First-principles data

## Li2BaSiTe4 in I-42m, No. 121
HSEsol results
calculated min. direct gap: 1.345 eV
reciprocal of the direction-averaged inverse hole effective mass: 0.495 m₀

## antifluorite Mg2Ge in Fm-3m, Ru substituting for Mg, 1 in 32
r2SCAN+D3(BJ) results
calculated E_gap (HOMO-LUMO): 0.000 eV

## Sc6Sb2P in P-62m, No. 189, point defect V(Sb)^{×}, simulation box of 27 atoms
vdW-DF3-opt1 results
remark: doubtful: the average over energy may be far from the value at the Fermi level itself, and can even change the other way
density of states within about 0.4 eV of the Fermi energy: 1.236 states/eV per atom

## La2YSb2 in P4/mbm, No. 127
PBEsol results
second-order elastic constant C33: 100.8 GPa
second-order elastic constant C44: 47.34 GPa
Poisson's ratio (Voigt–Reuss–Hill average): 0.263
longitudinal sound velocity v_l (polycrystalline): 4.044 km/s
transverse sound velocity v_t of the polycrystalline aggregate: 2.294 km/s
elastic Debye temperature θ_D: 243.6 K

## HgZn3Te4 in Pmm2, neutral F interstitial, 32-atom cell
HSE06 results
calculated max. energy gap near E_F: 1.493 eV
calculated E_gap (HOMO-LUMO): 0.000 eV

## Nb8In in I4/mmm, No. 139
PET-OMAD-S (machine-learned potential) results
V/N: 18.0 Å^3/atom

## TiRh3 in Pm-3m, No. 221, point defect Cu(Rh), 8.33% Cu-doped
HSEsol results
density of states within about 0.4 eV of the Fermi energy: 0.523 states/eV per atom

## WO3 in P-42_1m, No. 113, point defect Mg(W), substituted fraction x = 1/8
PBEsol results
remark: doubtful: the cell isn't fully relaxed
net spin magnetisation per cell: 2.01 Bohr magnetons
highest spin moment of any atom: 1.030 Bohr magnetons

## InAlO3 in R3c, No. 161, (11-20) surface plane, 10.3 Å slab
HISS results
calculated min. direct gap: 4.387 eV

## ZrMo4 in I4/m, (100) surface, 7.2 Å film
r2SCAN results
electron work function: 4.34 eV

## Sc6BiO12 in R-3, No. 148
BLYP results
density of states within about 0.4 eV of the Fermi energy: 0.560 states/eV per atom

## PbC4O4 in I41/amd
HISS results
calculated max. energy gap near E_F: 5.170 eV
calculated E_gap (HOMO-LUMO): 5.170 eV